DFT results

formula, case, method, remark, result
gaseous IrCl(NH2), name: amidochloroiridium, ωB97M-V//ωB97X-D3(BJ), a ground state's spin is unsure; spin-contaminated, change in the anion's energy on relaxing from the neutral's geometry -0.35 eV
a-SiO₂ (4.1 OH/nm²), "Cl atom (in C3H8ClOSi; bonded to Si; accepting an H bond from O) of the adsorbed product of the step O-Si(nPr)Cl2* + H2O → O-Si(nPr)Cl(OH)* + HCl (earlier: Si(nPr)Cl3 binds at O-H and loses Cl as HCl), adsorbed at an areal density of 0.69/nm²", PBEsol ΔSCF on r2SCAN+rVV10 geometries, "its lab check passed, but had no case like this; one small patch, and a learned potential made the glass; the surface is metastable, as it has a lower form; the product may have lower forms", "core-level Cl 2p3/2 binding energy (from the vacuum level of the adsorbate-free surface, calibrated to one measured line) 205.52 eV"
perovskite SrTiO3 with 3 Ba for Sr in 4 formula units, "lowest arrangement found, (001) film at +3% biaxial strain, space group Pmm2, pseudocubic axes a ≤ b, single domain at 0 K and fixed strain", DFT-PBEsol, "the same calculation in r2SCAN+rVV10 missed its lab check; for one orientation of the dopants; the cell is polar, so this may be a frozen ferroelectric's response; omits the quantum motion that keeps real SrTiO3 non-polar", permittivity between fields of ±1 MV/cm (normal to the film) 70.5; polarization induced by 1 MV/cm (normal to the film) 6.15 μC/cm²; energy density stored at 1 MV/cm (normal to the film) 3.01 J/cm³
"zb-Al₀.₆₇Sc₀.₃₃N:Ca,Hf with Ca on 2.08% and Hf on 2.08% of cation sites", "zero stress, one Al₃₀Sc₁₆HfCaN₄₈ special quasirandom structure (SQS)", DFT-r2SCAN, not checked against measurements, energy relative to the wurtzite phase 120.8 meV per formula unit
β-Si₃N₄ (0001) with surface densities of 6.0 nm⁻² for NH₂ and 6.0 nm⁻² for NH, "Cl atom (bonded to Sn; accepting 2 H bonds from N; one of 4 alike) of intact adsorbed SnCl4, adsorbed at an areal density of 0.67/nm²", HSE06 ΔSCF on r2SCAN+rVV10 geometries, "its lab check passed, but had no case like this", "core-level Cl 2p3/2 binding energy (from the vacuum level of the adsorbate-free surface, calibrated to one measured line) 202.73 eV"
bare Co(0001) surface, "Cl atom (in ClMoO2; bonded to Mo, and to Co of the surface) of reacted MoO2Cl2 (split into ClMoO2 (on Co) and Cl (on Co)), adsorbed at an areal density of 1.19/nm²", r2SCAN on r2SCAN+rVV10 geometries, other products may be lower, "Bader charge of Cl (ground state) -0.55 e; Bader charge of Cl (with the core hole, counting its charge) -0.02 e; adsorbate's gain of Bader electrons with the core hole (which overstates the charge transfer) 0.72"
adsorbate-free monoclinic ZrO₂(-111), "etch step CF3I(g) → CF3 (on 1 O and 1 Zr) + I (on 2 Zr) (CF3I breaking its C-I bond), simulation box with 1.33 nm² in-plane area", HSE06-D3(BJ)//r2SCAN+rVV10, not checked against measurements, adsorption energy before reaction (negative if bound) -0.76 eV; reaction energy (from the separated reactants to the product) -3.13 eV
slab of Si(110) whose top-layer atoms are each capped with one H, "etch step (*Si)(*SiH)2SiF + F2(g) → (*Si)(*SiH)SiF2 + *SiHF (F2 breaking the Si-Si chain bond), simulation box with 1.25 nm² in-plane area", r2SCAN+rVV10, the molecule's second half may instead land elsewhere or escape, length of the new Si-F bond in the product (shorter of two) 1.61 Å; length of the new Si-F bond in the product (longer of two) 1.62 Å